Calculated properties

amorphous InGaZnO4 cooled from the melt at 270 K/ps, O atom (bonded to 2 Ga and 1 Zn at 1.78 to 2.09 Å), defect-free, quenched sample 1 / r2SCAN with semicore states (remark: such values missed their lab check; a learned potential made the glass) / ¹⁷O C_Q: 4.85 MHz
amorphous In-Ga-Zn oxide (In:Ga:Zn = 1:1:2), O atom (bonded to 2 Ga and 1 Zn; 3.72 Å from the defect) (the higher in coupling of 2 such) at interstitial H (charge +1; as a hydroxyl; nearest metals Zn at 2.4 Å, Zn at 2.6 Å, Zn at 2.9 Å, In at 2.9 Å and In at 3.4 Å) / r2SCAN (remark: such values missed their lab check; a learned potential made the glass) / ¹⁷O C_Q: 5.90 MHz / asymmetry η_Q of the quadrupole coupling tensor: 0.17
non-crystalline In–Ga–Zn oxide with [In]:[Ga]:[Zn] = 2:3:1, O atom (bonded to 1 In, 1 Ga and 1 Zn; to 1 In, 2 Ga and 1 Zn without the defect; 1.95 Å from the defect) at an O vacancy (charge +2; the missing O was bonded to 2 Ga and 1 Zn; nearest metals Zn at 1.6 Å, Ga at 2.4 Å, Ga at 2.7 Å, Zn at 3.5 Å and Ga at 3.5 Å) / r2SCAN (remark: such values missed their lab check; a learned potential made the glass) / ¹⁷O C_Q: 4.40 MHz / asymmetry η_Q of the quadrupole coupling tensor: 0.57
amorphous In-Ga-Zn oxide (In:Ga:Zn = 1:2:1), O atom (bonded to 1 In and 2 Ga at 1.85 to 2.13 Å), defect-free, quenched sample 3 / LAK on r2SCAN geometries (remark: such values missed their lab check; a learned potential made the glass) / ¹⁷O C_Q: 4.12 MHz